First-principles data

Compound, Space group, Functional, Result
In₈Ga₄Sb₅P₇, No. 5, r2SCAN meta-GGA, D_calc 5.118 g/cm3; average distance from each atom to its closest neighbor 2.548 angstrom; a-axis lattice constant 8.478 angstrom; b lattice parameter 36.27 angstrom; lattice parameter c 6.016 angstrom; β (conventional cell) 134.8 °
ordered ZrI₂Br₀.₇₅Cl₀.₂₅, No. 8, HSE06+D3, D_calc 4.436 g/cm3; average distance from each atom to its closest neighbor 2.764 angstrom; a-axis lattice constant 14.72 angstrom; b lattice parameter 13.02 angstrom; lattice parameter c 7.520 angstrom; β (conventional cell) 120.7 °
Ti2CoIrGe2, Pmc21, r2SCAN meta-GGA, D_calc 9.450 g/cm3; average distance from each atom to its closest neighbor 2.466 angstrom; a-axis lattice constant 3.836 angstrom; b lattice parameter 7.200 angstrom; lattice parameter c 6.263 angstrom; average distance from Ir to its 12 nearest neighbors 2.724 angstrom
SrCaMoAgO6, Cm, r2SCAN meta-GGA, D_calc 5.306 g/cm3; average distance from each atom to its closest neighbor 2.026 angstrom; a-axis lattice constant 10.11 angstrom; b lattice parameter 5.528 angstrom; lattice parameter c 5.529 angstrom; β (conventional cell) 120.0 °